Crystal; Space group; Case; Functional; Remark; Result; measured
Ge4S2SeTe (010) surface; #8; 4.0 Å slab; PBE; doubtful: it includes the strain energy of another functional's geometry; surface energy γ 0.1 J m⁻²; -
CdI2-type FeBr2; -; two-dimensional (2D) nanosheet, 3 ML; LDA; -; "density of electronic states g(E) within roughly 0.2 eV on either side of the Fermi level 0.873 states/eV per atom; spin polarization around the Fermi energy -99.98 %; largest local magnetic moment (spin contribution) 3.411 Bohr magnetons"; -
In4Te2SeS; #8; -; HSE06@PBE; doubtful: a single step from semilocal orbitals may not be sound here; computed bandgap energy 0.6 eV; -
hafnium tantalum aluminum carbide (HfTaAlC); #164; N on the C site (next to 6 Ta), 1 out of 8; PBE; doubtful; energy of substitution -0.4 eV; -
monoclinic ZrO2; P21/c; (001) surface, 7.8 Å film; RPBE; -; conduction band minimum below the vacuum level 2.8 eV; ZrO2 (phase not stated): electron affinity = 2.07 eV
tsumoite (BiTe); -; neutral C interstitial defect, 36-atom host supercell; LDA; doubtful: the moment doesn't fit the electron count, so bands are partly filled on this k-mesh; "total spin magnetic moment of the cell 1.096 Bohr magnetons; largest local magnetic moment (spin contribution) 0.464 Bohr magnetons"; -
ScVS2Se2; #156; neutral vacant S site (next to 3 Sc), 24-atom host supercell; PBE+D3(BJ); -; "average outward displacement of the defect's nearest neighbors 0.193 Å; displacement d_max of the most displaced host atom 0.426 Å"; -
iridium rhodium platinum oxide (IrRhPt2O8); #47; -; r2SCAN; -; density of electronic states g(E) within roughly 0.4 eV on either side of the Fermi level 0.466 states/eV per atom; -